PBEsol gives O2SeV2 (I4_1md) (using the V2O2Te cell parameters) a DOS near E_F (about ±0.2 eV) of 0.866 states/eV per atom, a spin polarization P close to the Fermi level of 46.08 % and a largest atomic spin magnetic moment of 1.068 μ_B.
PET-OMat-S (machine-learned potential) predicts that SrCoNO2 (P4/mmm) (remark: without LO-TO splitting) has a maximum zone-center phonon frequency (no LO-TO splitting) of 464 1/cm.
HSE06@PBE predicts that tetragonal zirconium(IV) oxide (+2% (110) biaxial strain, out-of-plane dimension fixed) has a theoretical min. direct gap of 6.078 eV. Experiment gives ZrO2 (tetragonal, P42/nmc) a smallest direct gap of 5.87 eV (film, nanostructure, 5 nm layers in Al2O3 nanolaminate, Al2O3 absorption subtracted, optical transmission and reflection).
PET-MAD-S 1.6 (machine-learned potential) gives N3TiV2 (I4/mmm) a cell volume per atom of 9.0 Å³ per atom.
r2SCAN predicts that B11 AgZr has a DOS near E_F (about ±0.2 eV) of 0.543 states/eV per atom and a mean carrier speed at the Fermi energy of 4.845 10⁵ m/s.
rev-vdW-DF2 gives a sheet of HfZrS3Se (remark: doubtful: it includes the strain energy of another functional's geometry) a heat of formation of -1.54 eV/atom.
HSE06@PBE gives AlAsO4 (aluminum orthoarsenate) (P3_121) (using the AlPO4 cell parameters) a theoretical min. direct gap of 5.998 eV.
SevenNet-l3i5 (machine-learned potential) predicts that KCuF2 (P4/mmm) has a c44 of 13.36 GPa and a Hill-averaged Poisson ratio of 0.333.